Calculated properties

zinc-blende GaAs (space group F-43m), Ga on As's site next to N on As's site, in its lowest form at each charge by r2SCAN -> lowest principal elastic dipole moment at charge -2 and E_F = E_v (positive sign: defect expands the lattice) -11.7 eV, middle of the three eigenvalues of the elastic dipole P, charge state q = -2, Fermi level pinned at the VBM, P > 0 for expansion -10.3 eV, elastic dipole tensor, max. principal value (q = -2, E_F at VBM, > 0 for expansion) -9.7 eV
ordered Hf0.5Zr0.5O2 (space group Pc, monoclinic), defect pair of a Zr-site vacancy and Ta at the Hf position, an ordered alloy, in its lowest form at each charge by r2SCAN (remark: not checked against measurements) -> lowest principal elastic dipole moment at charge -1 and E_F = E_v (positive sign: defect expands the lattice) -7.1 eV, middle of the three eigenvalues of the elastic dipole P, charge state q = -1, Fermi level pinned at the VBM, P > 0 for expansion -0.3 eV, elastic dipole tensor, max. principal value (q = -1, E_F at VBM, > 0 for expansion) 11.6 eV
zircon-type HfSiO4, defect pair of Ti at the Hf position and La at the Hf position, in its lowest form at each charge by HSE06 (remark: not checked against measurements) -> lowest principal elastic dipole moment at charge -1 and E_F = E_v (positive sign: defect expands the lattice) 15.4 eV, middle of the three eigenvalues of the elastic dipole P, charge state q = -1, Fermi level pinned at the VBM, P > 0 for expansion 15.7 eV, elastic dipole tensor, max. principal value (q = -1, E_F at VBM, > 0 for expansion) 19.7 eV
rutile SnO2 (space group P42/mnm, tetragonal), defect pair of Al at the Sn position and Al at the Sn position, in its lowest form at each charge by r2SCAN (remark: the pair may not be bound; not checked against measurements) -> lowest principal elastic dipole moment at charge -2 and E_F = E_v (positive sign: defect expands the lattice) -26.3 eV, middle of the three eigenvalues of the elastic dipole P, charge state q = -2, Fermi level pinned at the VBM, P > 0 for expansion -16.9 eV, elastic dipole tensor, max. principal value (q = -2, E_F at VBM, > 0 for expansion) -15.9 eV
4H-SiC, defect pair of S at the C position and O at the C position, in its lowest form at each charge by DD-r²SCAN (remark: not checked against measurements) -> lowest principal elastic dipole moment at charge +1 and E_F = E_v (positive sign: defect expands the lattice) 7.3 eV, middle of the three eigenvalues of the elastic dipole P, charge state q = +1, Fermi level pinned at the VBM, P > 0 for expansion 11.7 eV, elastic dipole tensor, max. principal value (q = +1, E_F at VBM, > 0 for expansion) 31.8 eV
theta-Al2O3, defect pair of Hf at the Al position and Hf at the Al position, in its lowest form at each charge by r2SCAN (remark: the supercell may bias an open shell's anisotropy; not checked against measurements) -> lowest principal elastic dipole moment at charge +1 and E_F = E_v (positive sign: defect expands the lattice) 25.6 eV, middle of the three eigenvalues of the elastic dipole P, charge state q = +1, Fermi level pinned at the VBM, P > 0 for expansion 27.3 eV, elastic dipole tensor, max. principal value (q = +1, E_F at VBM, > 0 for expansion) 32.3 eV
ferroelectric orthorhombic HfO2, defect pair of Ta at the Hf position and Sr at the Hf position, in its lowest form at each charge by HSE06 (remark: the supercell may bias an open shell's anisotropy; not checked against measurements) -> lowest principal elastic dipole moment at charge -2 and E_F = E_v (positive sign: defect expands the lattice) 11.8 eV, middle of the three eigenvalues of the elastic dipole P, charge state q = -2, Fermi level pinned at the VBM, P > 0 for expansion 20.1 eV, elastic dipole tensor, max. principal value (q = -2, E_F at VBM, > 0 for expansion) 25.0 eV
baddeleyite (ZrO2), defect pair of Sc at the Zr position and Mg at the Zr position, in its lowest form at each charge by DD-r²SCAN (remark: not checked against measurements) -> lowest principal elastic dipole moment at charge -1 and E_F = E_v (positive sign: defect expands the lattice) -8.3 eV, middle of the three eigenvalues of the elastic dipole P, charge state q = -1, Fermi level pinned at the VBM, P > 0 for expansion -2.2 eV, elastic dipole tensor, max. principal value (q = -1, E_F at VBM, > 0 for expansion) 5.6 eV
CuAu-I ordered InGaAs2 (space group P-4m2), Pd on Ga's site, an ordered alloy, in its lowest form at each charge by DD-r²SCAN (remark: the spin is unsure; not checked against measurements) -> lowest principal elastic dipole moment at charge +1 and E_F = E_v (positive sign: defect expands the lattice) -5.9 eV, middle of the three eigenvalues of the elastic dipole P, charge state q = +1, Fermi level pinned at the VBM, P > 0 for expansion -4.9 eV, elastic dipole tensor, max. principal value (q = +1, E_F at VBM, > 0 for expansion) 8.3 eV
α-quartz SiO2 (space group P3221), C on Si's site next to interstitial Li, in its lowest form at each charge by DD-r²SCAN (remark: not checked against measurements) -> lowest principal elastic dipole moment at charge -1 and E_F = E_v (positive sign: defect expands the lattice) -5.6 eV, middle of the three eigenvalues of the elastic dipole P, charge state q = -1, Fermi level pinned at the VBM, P > 0 for expansion 7.5 eV, elastic dipole tensor, max. principal value (q = -1, E_F at VBM, > 0 for expansion) 12.2 eV
zircon-type ZrSiO4, H in an interstitial position, in the lowest form on its migration path by HSE06 (remark: not checked against measurements) -> lowest principal elastic dipole moment at charge -1 and E_F = E_v (positive sign: defect expands the lattice) -2.6 eV, middle of the three eigenvalues of the elastic dipole P, charge state q = -1, Fermi level pinned at the VBM, P > 0 for expansion 4.4 eV, elastic dipole tensor, max. principal value (q = -1, E_F at VBM, > 0 for expansion) 13.4 eV
diamond (C), defect pair of a vacancy and Be at a substitutional site, in its lowest form at each charge by r2SCAN -> lowest principal elastic dipole moment at charge -1 and E_F = E_v (positive sign: defect expands the lattice) -16.2 eV, middle of the three eigenvalues of the elastic dipole P, charge state q = -1, Fermi level pinned at the VBM, P > 0 for expansion 6.7 eV, elastic dipole tensor, max. principal value (q = -1, E_F at VBM, > 0 for expansion) 16.5 eV
monoclinic Ga2O3, defect pair of Zr at the Ga position and Li at the Ga position, in its lowest form at each charge by DD-r²SCAN (remark: not checked against measurements) -> lowest principal elastic dipole moment at charge -1 and E_F = E_v (positive sign: defect expands the lattice) 12.7 eV, middle of the three eigenvalues of the elastic dipole P, charge state q = -1, Fermi level pinned at the VBM, P > 0 for expansion 13.2 eV, elastic dipole tensor, max. principal value (q = -1, E_F at VBM, > 0 for expansion) 14.7 eV
wurtzite GaN, defect pair of Mg at the Ga position and Ca at the Ga position, in its lowest form at each charge by r2SCAN (remark: not checked against measurements) -> lowest principal elastic dipole moment at charge -1 and E_F = E_v (positive sign: defect expands the lattice) 14.2 eV, middle of the three eigenvalues of the elastic dipole P, charge state q = -1, Fermi level pinned at the VBM, P > 0 for expansion 17.7 eV, elastic dipole tensor, max. principal value (q = -1, E_F at VBM, > 0 for expansion) 18.0 eV
cubic Y2O3 (space group Ia-3, cubic), defect pair of a native O interstitial and Ge at the Y position, in its lowest form at each charge by r2SCAN (remark: not checked against measurements) -> lowest principal elastic dipole moment at charge +1 and E_F = E_v (positive sign: defect expands the lattice) -7.5 eV, middle of the three eigenvalues of the elastic dipole P, charge state q = +1, Fermi level pinned at the VBM, P > 0 for expansion -6.5 eV, elastic dipole tensor, max. principal value (q = +1, E_F at VBM, > 0 for expansion) -0.9 eV
fluorite CaF2, defect pair of a Ca-site vacancy and La at the Ca position, in its lowest form at each charge by r2SCAN (remark: the supercell may bias an open shell's anisotropy; not checked against measurements) -> lowest principal elastic dipole moment at charge 0 (positive sign: defect expands the lattice) 5.9 eV, second-largest principal component of the elastic dipole tensor for charge state 0 (positive if the defect expands the lattice) 8.6 eV, largest principal value of the elastic dipole tensor in charge state 0 (positive for lattice expansion) 10.4 eV
wurtzite BeO (space group P63mc, hexagonal), defect pair of Li at the Be position and Li at the Be position, in its lowest form at each charge by DD-r²SCAN (remark: not checked against measurements) -> lowest principal elastic dipole moment at charge 0 (positive sign: defect expands the lattice) 4.6 eV, second-largest principal component of the elastic dipole tensor for charge state 0 (positive if the defect expands the lattice) 20.7 eV, largest principal value of the elastic dipole tensor in charge state 0 (positive for lattice expansion) 24.2 eV
rhombohedral perovskite AlLaO3, Mn at the Al position, in its lowest form at each charge by r2SCAN (remark: rough, as the host's stress is far from linear; the supercell may bias an open shell's anisotropy; not checked against measurements) -> lowest principal elastic dipole moment at charge 0 (positive sign: defect expands the lattice) 4.9 eV, second-largest principal component of the elastic dipole tensor for charge state 0 (positive if the defect expands the lattice) 7.4 eV, largest principal value of the elastic dipole tensor in charge state 0 (positive for lattice expansion) 10.6 eV
rock salt MgO, Zn in an interstitial position, in the lowest form on its migration path by HSE06 (remark: not checked against measurements) -> lowest principal elastic dipole moment at charge 0 (positive sign: defect expands the lattice) 26.5 eV, second-largest principal component of the elastic dipole tensor for charge state 0 (positive if the defect expands the lattice) 26.5 eV, largest principal value of the elastic dipole tensor in charge state 0 (positive for lattice expansion) 41.8 eV
C-type Sc2O3, defect pair of a Sc-site vacancy and La at the Sc position, in the lowest form on its migration path by HSE06 (remark: a rival form or path lies close; not checked against measurements) -> lowest principal elastic dipole moment at charge -3 and E_F = E_v (positive sign: defect expands the lattice) 20.1 eV, middle of the three eigenvalues of the elastic dipole P, charge state q = -3, Fermi level pinned at the VBM, P > 0 for expansion 31.0 eV, elastic dipole tensor, max. principal value (q = -3, E_F at VBM, > 0 for expansion) 32.7 eV
diamond cubic Si (space group Fd-3m, cubic), defect pair of S at a substitutional site and In at a substitutional site, in its lowest form at each charge by HSE06 -> lowest principal elastic dipole moment at charge +1 and E_F = E_v (positive sign: defect expands the lattice) 6.0 eV, middle of the three eigenvalues of the elastic dipole P, charge state q = +1, Fermi level pinned at the VBM, P > 0 for expansion 6.6 eV, elastic dipole tensor, max. principal value (q = +1, E_F at VBM, > 0 for expansion) 6.6 eV
wurtzite AlN (space group P63mc), Hf on Al's site next to Si on Al's site, in its lowest form at each charge by HSE06 (remark: not checked against measurements) -> lowest principal elastic dipole moment at charge 0 (positive sign: defect expands the lattice) 7.4 eV, second-largest principal component of the elastic dipole tensor for charge state 0 (positive if the defect expands the lattice) 10.1 eV, largest principal value of the elastic dipole tensor in charge state 0 (positive for lattice expansion) 13.4 eV
alpha-quartz GeO2 (space group P3121, trigonal), defect pair of H in an interstitial position and N at the O position, in its lowest form at each charge by DD-r²SCAN (remark: the supercell may bias an open shell's anisotropy; not checked against measurements) -> lowest principal elastic dipole moment at charge +1 and E_F = E_v (positive sign: defect expands the lattice) -1.3 eV, middle of the three eigenvalues of the elastic dipole P, charge state q = +1, Fermi level pinned at the VBM, P > 0 for expansion 1.4 eV, elastic dipole tensor, max. principal value (q = +1, E_F at VBM, > 0 for expansion) 2.0 eV
zinc-blende GaSb (space group F-43m), Te on Sb's site next to Zn on Ga's site, in its lowest form at each charge by r2SCAN (remark: not checked against measurements) -> lowest principal elastic dipole moment at charge 0 (positive sign: defect expands the lattice) 0.2 eV, second-largest principal component of the elastic dipole tensor for charge state 0 (positive if the defect expands the lattice) 0.5 eV, largest principal value of the elastic dipole tensor in charge state 0 (positive for lattice expansion) 0.5 eV
BN (space group F-43m), interstitial Cr, in the lowest form on its migration path by PBEsol (remark: not checked against measurements) -> lowest principal elastic dipole moment at charge 0 (positive sign: defect expands the lattice) 22.2 eV, second-largest principal component of the elastic dipole tensor for charge state 0 (positive if the defect expands the lattice) 38.4 eV, largest principal value of the elastic dipole tensor in charge state 0 (positive for lattice expansion) 59.8 eV